{"formula": "MoCo2B4", "sg": "Immm, No. 71", "case": "(100)-oriented single crystal, current in the (100) plane at 90° to [010], completely diffuse boundary scattering at the surfaces", "xc": "r2SCAN + a Boltzmann size-effect model", "remark": "not checked against measurements; its bulk resistivity comes from a calculation that missed its lab check", "resistivity of a 5 nm wide square wire at 295 K [micro-ohm cm]": 65.3, "resistivity of a 10 nm wide square wire at 295 K [micro-ohm cm]": 40.4, "resistivity of a 20 nm wide square wire at 295 K [micro-ohm cm]": 27.6}